[DFT-LDA] MgPbSSe(11-20) (P-6m2, no. 187), film 8.0 angstroms in thickness: theoretical energy band gap = 1.60 eV